Computed values

We ran DFT (PBEsol) on CsRbIn2BrCl5 (Imm2) and found that its electron band mass is 0.28 m₀.
When CdMg4O5 (I-4m2) (-2.4% biaxial strain in the (001) plane, other dimensions held) is calculated with SCAN, the electron band mass is 0.42 m₀.
We ran DFT (PBE) on InO8Sc3Zn2 (R-3m) and found that its electron band mass is 0.35 m₀.
When Ba2LaNbO6 (C2/m) (-1.6% biaxial strain in the (010) plane) is calculated with r2SCAN meta-GGA, the electron band mass is 0.81 m₀.